Calculated properties

GGA-PBE run on WC-type molybdenum phosphide(11-20) surface, film thickness 8.1 Å finished: DOS within ~0.2 eV of EF = 0.948 states/eV per atom
GGA-PBEsol run on B2 CoFe(110) surface, film thickness 11.9 Å finished: DOS within ~0.2 eV of EF = 0.662 states/eV per atom, degree of spin polarisation around EF = -50.03 %, maximum local spin moment = 2.837 μB
LDA run on Co1 Ni1 Si4(101) surface in P4/mmm, film thickness 9.2 Å finished: DOS within ~0.2 eV of EF = 0.232 states/eV per atom
r²SCAN run on Co1 Ge1 Ir1 Si1, (100)-oriented slab, slab thickness of about 14 Å, indexed in the ordered cell, Ge atoms nearest the surface replaced with Ti finished: DOS within ~0.2 eV of EF = 0.448 states/eV per atom
r2SCAN+SOC run on In (indium) in I4/mmm, (100) surface, film thickness 16.8 Å finished: DOS within ~0.2 eV of EF = 0.379 states/eV per atom
optB88-vdW run on CrB-type ScSi in Cmcm finished: DOS within ~0.2 eV of EF = 0.529 states/eV per atom, mean carrier speed at the Fermi energy = 4.169 10⁵ m/s
r²SCAN run on C49 titanium disilicide(001) surface in Cmcm, film thickness 3.6 Å (remark: doubtful) finished: DOS within ~0.2 eV of EF = 0.614 states/eV per atom
r²SCAN run on In2 Pt3(0001) surface in P63/mmc, film thickness 20.6 Å (remark: doubtful) finished: DOS within ~0.2 eV of EF = 0.294 states/eV per atom
GGA-PBEsol run on Al1 Sc2 Zn1(110) surface in Fm-3m, film thickness 7.1 Å finished: DOS within ~0.2 eV of EF = 0.897 states/eV per atom
r2SCAN+rVV10 run on Nb1 S4 W1 in Pmma, free-standing 2D crystal, layer count 2 finished: DOS within ~0.2 eV of EF = 0.413 states/eV per atom
LDA run on C16 Zr2Fe(101) surface, film thickness 8.3 Å finished: DOS within ~0.2 eV of EF = 1.267 states/eV per atom
GGA-PBEsol run on TaAsP in C2/m finished: DOS within ~0.2 eV of EF = 0.102 states/eV per atom, polycrystalline shear modulus in the Voigt-Reuss-Hill approximation = 111.7 GPa, Young's modulus (Voigt–Reuss–Hill average) = 272.6 GPa, ν_VRH = 0.221, polycrystalline longitudinal elastic wave velocity vl = 5.691 km s⁻¹, polycrystalline transverse sound velocity = 3.407 km s⁻¹
GGA-PBE run on Ge2 Sc1 Si2 V1(010) surface in Amm2, film thickness 5.4 Å finished: DOS within ~0.2 eV of EF = 0.766 states/eV per atom
GGA-PBE run on Cd1 Mg5(010) surface in C2/m, film thickness 4.8 Å finished: DOS within ~0.2 eV of EF = 0.586 states/eV per atom
r²SCAN run on N5 Nb4 Ti1(110) surface in I4/mmm, film thickness 4.4 Å finished: DOS within ~0.2 eV of EF = 0.563 states/eV per atom
revPBE run on K2MoCl6 (potassium hexachloromolybdate(IV)) in Fm-3m finished: DOS within ~0.2 eV of EF = 0.572 states/eV per atom, degree of spin polarisation around EF = 100 %, maximum local spin moment = 1.672 μB